Calculations on gaseous Cu(acac)(PF3) (name: (acetylacetonato)(trifluorophosphine)copper) with ωB97M-V//ωB97X-D3(BJ) yield a contribution of carbon 2p atomic orbitals to the molecular orbital that loses an electron on vertical ionization of 58 %, a contribution of oxygen 2p atomic orbitals to the molecular orbital that loses an electron on vertical ionization of 35 %, a fraction of the vertically ionized orbital outside the occupied free-atom shells of 4 % and a root-mean-square radius of the orbital emptied on vertical ionisation of 1.7 angstrom.
Calculations on Gd,Ti-codoped t-Hf₀.₅Zr₀.₅O₂ (P42/nmc) with 12.5% Gd and 6.25% Ti on the cation sublattice and 3.12% of O sites vacant for charge compensation (fully relaxed, single Hf₁₃Zr₁₃Gd₄Ti₂O₆₂ SQS) with GGA-PBEsol (remark: the same calculation in r2SCAN+rVV10 missed its lab check; the tetragonal cell is distorted, and is tetragonal only on average) yield an εr^S (static, mean) of 34.0, a lowest principal low-frequency permittivity at constant strain, electronic plus ionic of 22.9, a middle principal static relative permittivity at fixed strain of 36.7 and a largest principal static dielectric constant at fixed strain of 42.3.
With r²SCAN on HSE06 geometries, we obtain for B on Ga's site next to B on Ga's site in wurtzite GaN in P63mc (charge +1, spin 1/2, about C1 symmetry, nucleus: Ga with 4 N at 1.93 to 2.00 Å, 2.0 Å from the atom with the most spin) (remark: the isotropic part lacks core polarization; in a test radical the isotropic part was over 25% off the all-electron value) a gallium-69 contact hyperfine constant of -99.3 MHz and an axial hyperfine coupling constant b of ⁶⁹Ga (with A∥ = a + 2b) of -1.75 MHz.
With r2SCAN meta-GGA, we obtain for Ca-doped polar orthorhombic ZrO₂ (Pca2₁) with Ca on 3.12% of cation sites and charge-compensating vacancies on 1.56% of O sites ((111)-oriented film at -1% biaxial strain, single Zr₃₁CaO₆₃ special quasirandom structure) (remark: not checked against measurements) a calculated band gap (counting any defect levels) of 3.97 eV.
With ωB97M-V//PBE0-D3(BJ), we obtain for the gas-phase reaction CrO2(NMe2)2 → CrO2H(NMe2) + MeN=CH2 (remark: not checked against measurements) a reaction enthalpy at 298 K of 128.2 kJ/mol, a Gibbs free energy of reaction at 298 K and 1 bar of 76 kJ/mol, a Gibbs free energy of reaction at 500 K and 1 bar of 38 kJ/mol and a Gibbs free energy of reaction at 700 K and 1 bar of 1 kJ/mol.
Calculations on the reaction O-[C3H9Si]* + Mo(NtBu)2(NMe2)2 → O-Mo(NtBu)2(NMe2)* + [C3H9Si]NMe2 (Mo(NtBu)2(NMe2)2 = bis(tert-butylimido)bis(dimethylamido)molybdenum) at a full inhibitor layer of (dimethylamino)trimethylsilane (bound by SiMe3(NMe2) + H* → SiC3H9* + C2H7N; 2.8 per nm²) on amorphous SiO₂ surface with an OH density of 4.1 nm⁻² (1.45 nm² supercell, gas pressure 10 Pa) with transition-state theory on ωB97M-V//r²SCAN+rVV10 (remark: not checked against measurements; from a constrained structure, not a true saddle; one patch of a glass that a learned potential made; the slab has a lower form; with estimated vibrations) yield a log10 of the surface reaction rate constant relative to the adsorbed state, k in s⁻¹, T = 250 °C of -15.4.
With harmonic transition-state theory on optB88-vdW//rev-vdW-DF2, we obtain for the reaction Ni(iPr-amd)2* → Ni(CH3CH(CH3)NC(CH2)NCH(CH3)CH3)(iPr-amd)* + H* on Ni/Si-terminated NiSi(111) precovered with 2.6 H per nm² (1.54 nm² cell, iPr-amd: N,N'-diisopropylacetamidinate) (remark: the same calculation in rev-vdW-DF2 missed its lab check on clean surfaces' barriers; the layer rearranges into a higher form than its reference, and a lower one may exist; may be too fast, as any rise to the separated fragments isn't counted) a log10 of the probability of reaction per impinging gas molecule at 300 °C, provided the layer does not block it of 0.0.
With r²SCAN+rVV10//rev-vdW-DF2, we obtain for SiCl₂OH* → SiClOH* + Cl* on the Si-terminated tetragonal MoSi₂(112) surface (remark: the same calculation in rev-vdW-DF2 missed its lab check; the saddle has no imaginary mode on a rigid slab) a forward barrier Ea,fwd, referenced to the adsorbed reactant of 0.22 eV.
Calculations on Pd5CdP in P4/mmm (r2SCAN structure) with HSE06 + Boltzmann transport with a constant mean free path (remark: not checked against measurements) yield an orbital contribution to the transverse MR ratio (3-axis avg., B·λ = 100 T·nm) of 1.3 %, an orbital contribution to the transverse MR ratio (3-axis avg., B·λ = 1000 T·nm) of 38 %, a longitudinal orbital MR ratio [ρ(B) − ρ(0)]/ρ(0) at Bℓ = 100 T nm, three-axis mean of 0.49 % and a longitudinal orbital MR ratio [ρ(B) − ρ(0)]/ρ(0) at Bℓ = 1000 T nm, three-axis mean of 11 %.
Calculations on gaseous GaMe2 (name: dimethylgallium) with PBE0-D3(BJ)//ωB97X-D3(BJ) (remark: not checked against measurements) yield a VIE of 7.01 eV, an adiabatic ionization energy of 5.91 eV, an electron affinity (vertical) of 0.50 eV, an adiabatic electron affinity of 0.88 eV and a vertical detachment energy of the anion of 1.17 eV.
Calculations on an isolated W adatom on one Zn layer pseudomorphic with Cu(111) with GGA-PBEsol (remark: not checked against measurements; the adatom is metastable, as it's lower once it enters or rearranges the surface; functionals disagree on its spin; the added element's arrangement is assumed) yield a hopping barrier along the easiest diffusion direction of 0.501 eV.
Calculations on the reaction Al* + 3 F* + SiI4(g) → Al vacancy + AlF2I(g) + SiFI3(g) at a top Al atom (originally bonded to 3 F and 3 O) on fluorinated α-Al₂O₃(0001), θ(F) = 10.2 nm⁻² (for a reconstructed variant of the surface, lateral cell area 1.37 nm²) with HSE06-D3(BJ)//r²SCAN+rVV10 (remark: r2SCAN+rVV10 missed its lab check on which materials etch; the starting site has a lower form; the surface has many rebuilt forms, and lower ones may exist) yield an energy of the overall reaction per atom removed of 4.38 eV.
With optB86b-vdW, we obtain for 4L MoS₂ (AbA/BcB/CbC/AcA) (stacking order: bottom → top, anions: uppercase) (remark: not checked against measurements) a distance between neighboring atomic planes at the interface of layers 1 and 2 from the bottom of 3.037 angstrom, a distance between neighboring atomic planes at the interface of layers 2 and 3 from the bottom of 3.057 angstrom and a distance between neighboring atomic planes at the interface of layers 3 and 4 from the bottom of 3.037 angstrom.
Calculations on gaseous ZrCl3(NSi2H6) (name: trichloro(disilylamido)zirconium) with ωB97M-V//ωB97X-D3(BJ) yield a ΔE for cation relaxation from the neutral equilibrium structure of -0.73 eV and a ΔE_relax (anion, neutral geometry → anion geometry) of -0.65 eV.
With r²SCAN+rVV10, we obtain for a Sn(Se) center in α-GeSe in Pnma a shortest Sn–Ge separation, defect charge 0 of 2.68 angstrom, an off-centre displacement of the Sn atom at charge 0 of 0.13 angstrom, a shortest Sn–Ge separation, defect charge -1 of 2.67 angstrom, an off-centre displacement of the Sn atom at charge -1 of 0.17 angstrom, a shortest Sn–Ge separation, defect charge -2 of 2.65 angstrom and an off-centre displacement of the Sn atom at charge -2 of 0.05 angstrom.
With ωB97M-V with measured sublimation enthalpies, we obtain for the reaction Co(CO)4(g) → Co(s) + 4 CO(g) (remark: this method missed its lab check) a 298 K reaction enthalpy of 0.01 eV.